{"compound": "substitutional Ga on an Hf site near the amorphous HfO2/amorphous InGa3Zn2O8 interface", "system": "1.5 Å into the amorphous HfO2 from interface 2, at a site bonded to 6 O", "method": "TASK", "remark": "one site in one model; involves a charge at which the stack's own anions bond to each other; the same calculation in HSE06 missed its lab check", "Fermi level above the amorphous InGa3Zn2O8 VBM at which charge states +1 and -1 have equal formation energy [eV]": 0.27}